Calculated properties

r²SCAN+D3(BJ)+SOC gives Hf3ZrPd4Ge4 [Pm] an energy of mixing from ZrPdGe and HfPdGe in the Pnma structure of 0.009 meV/atom.